First-principles data

| Compound | System | Functional | Remark | d(In–Si) for the 3 closest Si atoms [Å] | Radial force constant kr between In and each of its 3 nearest Si neighbours [eV/Å²] | In–Si distance (4th nearest Si atom) [Å] | Bond-stretching force constant k between In and its 4th closest Si atom [eV/Å²] |
|---|---|---|---|---|---|---|---|
| 4H-carborundum | In-on-C substitution, 4H polytype, -1 charge state at the carbon h site | HSE | from a small supercell, whose images affect the defect strongly | 2.24 | 17.9 | 2.26 | 16.3 |